Calculated properties

According to DFT (r2SCAN), La5Ni5Zn2 (C2/m) has an average imaginary part of the interband relative permittivity (800–2500 nm) of 39.
At the DFT (r2SCAN) level, HfRu$_2$Al$_{10}$ (Cmcm) shows an average imaginary part of the interband relative permittivity (800–2500 nm) of 43.
At the DFT (r2SCAN) level, La$_4$Rh$_3$Zn (Pmm2) shows an average imaginary part of the interband relative permittivity (800–2500 nm) of 34.
According to DFT (r2SCAN), NbGa (Cmcm) has an average imaginary part of the interband relative permittivity (800–2500 nm) of 37.
According to DFT (r2SCAN), Mg$_2$RuAl$_3$ (P6$_3$/mmc) has an average imaginary part of the interband relative permittivity (800–2500 nm) of 33.
According to DFT (r2SCAN), LaAuAl5 (P4/mmm) has an average imaginary part of the interband relative permittivity (800–2500 nm) of 35.
At the DFT (r2SCAN) level, TaFeRh$_2$ (P4/mmm) shows an average imaginary part of the interband relative permittivity (800–2500 nm) of 19.
At the DFT (r2SCAN) level, MnIr$_3$ (I4/mmm) shows an average imaginary part of the interband relative permittivity (800–2500 nm) of 81.
According to DFT (r2SCAN), Ta$_4$Sb (I4/m) has an average imaginary part of the interband relative permittivity (800–2500 nm) of 44.
At the DFT (r2SCAN) level, HfTiRh (P4/mmm) shows an average imaginary part of the interband relative permittivity (800–2500 nm) of 43.
According to DFT (r2SCAN), Pd$_8$Al$_2$Sn (C2/m) has an average imaginary part of the interband relative permittivity (800–2500 nm) of 32.
According to DFT (r2SCAN), Ca$_4$HgCdPb$_2$ (R-3m) has an average imaginary part of the interband relative permittivity (800–2500 nm) of 53.
According to DFT (r2SCAN), Hf$_5$ZrRu$_6$ (Cmmm) has an average imaginary part of the interband relative permittivity (800–2500 nm) of 26.
At the DFT (r2SCAN) level, LaPdAu$_2$ (Cmcm) shows an average imaginary part of the interband relative permittivity (800–2500 nm) of 31.
According to DFT (r2SCAN), Zr$_2$RhIn (P4/mmm) has an average imaginary part of the interband relative permittivity (800–2500 nm) of 37.
According to DFT (r2SCAN), CeCr2B6 (Immm) has an average imaginary part of the interband relative permittivity (800–2500 nm) of 48.